DFT results

- Pd₆InSb (space group P-6m2), neutral Sb-on-Pd antisite (site 2 of 2), 24-atom cell, from the pure elements: MACE-MPA-0 (machine-learned potential) E_form 0.17 eV
- BSe, neutral vacancy on the B sublattice in a sheet, 36-atom cell, B-rich: hybrid DFT (HSE06) (remark: doubtful: it includes the strain energy of another functional's geometry) E_form 2.42 eV
- Sr₃Ag₈In₃ (space group C2/m), neutral vacancy on the In sublattice (next to 6 Ag and 2 In), 28-atom cell, from the pure elements: hybrid DFT (HSE06) (remark: doubtful: it includes the strain energy of another functional's geometry) E_form 0.92 eV
- Ca₂InBiN (space group P4/mmm), neutral vacancy on the N sublattice, 30-atom cell, from the pure elements: MACE-MPA-0 (machine-learned potential) E_form 0.47 eV
- Zr₃Pt₂PdZn₃ (space group P31m), neutral B interstitial defect, 27-atom cell, from the pure elements: DFT (PBEsol) E_form 1.12 eV
- K2ScTlI6 (space group R3), neutral I vacancy (site 2 of 2), 30-atom cell, from the pure elements: DFT (PBEsol) E_form 2.50 eV
- Ta4WTe10 (space group Cm), neutral Te vacancy (site 2 of 10), 45-atom cell, from the pure elements: rVV10 E_form 1.37 eV
- Ta2NbRu (space group Fm-3m), neutral Nb vacancy, 32-atom cell, from the pure elements: DFT (PBEsol) E_form 1.99 eV
- YNi4Cu8 (space group C2/m), neutral Cu vacancy (10-fold site), 26-atom cell, from the pure elements: r2SCAN+rVV10 E_form 1.42 eV
- Ga₄N₃As (space group Pm), neutral vacancy on the N sublattice (site 4 of 6), 32-atom cell, from the pure elements: r2SCAN+rVV10+SOC (remark: doubtful: it includes the strain energy of another functional's geometry) E_form 3.30 eV
- W₃VS₆Se₂ (space group Imm2), neutral S-on-Se antisite, 24-atom cell, from the pure elements: DFT-LDA (remark: doubtful: it includes the strain energy of another functional's geometry) E_form -0.81 eV
- In₂Al₄P₅As (space group P3m1), neutral vacancy on the Al sublattice (site 3 of 4), 48-atom cell, from the pure elements: MACE-MPA-0 (machine-learned potential) E_form 3.75 eV
- Ca₄GeSe₅ (space group I4), neutral Ge-on-Ca antisite, 30-atom cell, from the pure elements: SevenNet-l3i5 (machine-learned potential) E_form 3.90 eV
- MnFeCoNi (space group I-4m2), neutral C interstitial defect, 32-atom cell, from the pure elements: MACE-MPA-0 (machine-learned potential) E_form 0.53 eV
- ordered ZrW₀.₅Mo₀.₅S₄ (space group Pmm2), neutral F interstitial defect, 24-atom cell, from the pure elements: r2SCAN+SOC (remark: doubtful: it includes the strain energy of another functional's geometry) E_form -1.52 eV
- Ti₃CuAl₈ (space group Imm2), neutral vacancy on the Ti sublattice (site 2 of 3), 24-atom cell, from the pure elements: MS-PBEl (remark: doubtful: it includes the strain energy of another functional's geometry) E_form 1.97 eV
- MgIrZn₂O₆ (space group R3), neutral H interstitial defect, 40-atom cell, from the pure elements: hybrid DFT (HSE06) (remark: doubtful: it includes the strain energy of another functional's geometry) E_form -2.04 eV
- Zr5Pb3Sb (space group P63/mcm), neutral Zr-on-Pb antisite, 36-atom cell, from the pure elements: DFT (PBEsol) E_form 1.80 eV
- Pt₉AgCu₂ (space group P4/mmm), neutral vacancy on the Pt sublattice (site 4 of 4), 48-atom cell, from the pure elements: DFT (PBEsol) E_form 1.44 eV
- MgVRu2 (space group P4/mmm), neutral Ru vacancy, 32-atom cell, from the pure elements: DFT (r2SCAN) E_form 1.93 eV
- Au₄Ag (space group I4/mmm), neutral Ag-on-Au antisite (next to 4 Ag and 8 Au), 25-atom cell, Ag-rich: MACE-MPA-0 (machine-learned potential) E_form -0.09 eV
- Sc2PdAg (space group Fm-3m), neutral Ag vacancy, 32-atom cell, from the pure elements: DFT (r2SCAN) E_form 0.98 eV
- TiNb2WC2 (space group Pm), neutral Ti interstitial, 24-atom cell, from the pure elements: DFT (PBEsol) E_form 4.82 eV
- ordered Mg₀.₇₅Zn₀.₂₅Pt (space group I4/mmm), neutral Pt-on-Mg antisite (next to 4 Mg and 8 Pt), 32-atom cell, from the pure elements: DFT (r2SCAN) (remark: doubtful) E_form 1.23 eV
- ordered PdGa₀.₂₅Al₀.₇₅ (space group R3), neutral Pd-on-Ga antisite, 32-atom cell, from the pure elements: hybrid DFT (HSE06) (remark: doubtful: it includes the strain energy of another functional's geometry) E_form 1.34 eV
- Ca₃AsP₂ (space group P-62m), neutral N interstitial defect, 36-atom cell, from the pure elements: DFT (r2SCAN) E_form 0.31 eV
- Rh₂Cu (space group P-3m1), neutral vacancy on the Rh sublattice, 27-atom cell, Rh-rich: r2SCAN+D3(BJ) E_form 1.96 eV
- Y₂Sc₄InN₇ (space group Imm2), neutral vacancy on the Sc sublattice (site 2 of 4), 28-atom cell, from the pure elements: SCAN (remark: doubtful: it includes the strain energy of another functional's geometry) E_form 9.88 eV
- Mo₃VS₆Se₂ (space group Pm), neutral vacancy on the Se sublattice (next to 1 Mo and 2 V), 24-atom cell, from the pure elements: HSE06+D3(BJ) (remark: doubtful: it includes the strain energy of another functional's geometry) E_form 2.45 eV
- ordered SnPtS₃.₅Te₀.₅ (space group Cm), neutral vacancy on the S sublattice (site 1 of 5), 24-atom cell, from the pure elements: DFT (PBEsol) E_form 1.66 eV
- Ba₂LaPd₄Sn₃ (space group P-4m2), neutral interstitial Sn, 30-atom cell, from the pure elements: MACE-MPA-0 (machine-learned potential) (remark: doubtful) E_form 0.80 eV
- ordered NbW₀.₅Mo₀.₅Se₄ (space group P-6m2), neutral W-on-Se antisite (site 3 of 4), 36-atom cell, from the pure elements: rVV10 E_form 4.46 eV